Compound  System  Functional  Remark  Result
H as an interstitial at the interface of TiN(001) on InP(001)  1.43×10¹⁴ per cm²  r2SCAN  the contact is strongly strained; an idealized interface; this method failed its lab check on Si and Ge  interstitial energy in the InP interior with respect to the main interface site 1.95 eV; interstitial site energy at the interface, referenced to the main interface site 0.00 eV; interstitial energy in the TiN interior with respect to the main interface site 2.72 eV
ZrB2(0001)/GaN(0001) interface with C substituted for N  2.85×10¹⁴ per cm²  HSE06  a lone dopant may differ; an idealized interface; the same calculation in r2SCAN failed its lab check on Si and Ge  site energy when replacing nitrogen in the interior of GaN, with the main interface site taken as zero 1.35 eV; site energy w.r.t. the main interface site (substituting for N, 4th GaN atomic layer) 0.72 eV; energy at the N site in the second atomic layer of GaN relative to the main interface site 0.00 eV
GaAs on Ge(001) with Te incorporated on Ge sites at the interface  1.55×10¹⁴ per cm²  HSE06  -  energy on the substitutional site in the interior of Ge relative to the main interface site 0.29 eV; ΔE (substituting for Ge in Ge atomic layer 2, relative to the main interface site) 0.00 eV
As in place of Ge or Si at the interface of Ti5Si3(0001) on Si0.5Ge0.5(111)  1.88×10¹⁴ per cm²  HSE06  another sort of site lies lower; the contact is strongly strained; an idealized interface; the same calculation in r2SCAN failed its lab check  site energy when replacing germanium in the interior of Si0.5Ge0.5, with the main interface site taken as zero 1.45 eV; relative energy (substituting for Ge in atomic layer 3 of Si0.5Ge0.5, vs. main interface site) 0.71 eV; energy at the Si site in the second atomic layer of Ti5Si3 relative to the main interface site 0.00 eV; site energy when replacing silicon in the interior of Ti5Si3, with the main interface site taken as zero 0.25 eV